| Formula | Symmetry | Theory | Result |
|---|---|---|---|
| Mg4Fe3GaO4(BO3)4 | Pm | HSE06, on the structure from r²SCAN+U | electronic permittivity 3.50 |
| MgZnS2 | Pna21 | HSEsol | electronic permittivity 4.41; lowest optical vibration at Γ 74 cm⁻¹; highest vibration at Γ, with the longitudinal shift 412 cm⁻¹ |
| AlAsO3 | R-3, No. 148 | PBE0 | electronic permittivity 2.78; lowest optical vibration at Γ 191 cm⁻¹; highest vibration at Γ, with the longitudinal shift 868 cm⁻¹ |
| HoKO2 | R-3m, No. 166 | r²SCANh | electronic permittivity 3.24; lowest optical vibration at Γ 103 cm⁻¹; highest vibration at Γ, with the longitudinal shift 534 cm⁻¹ |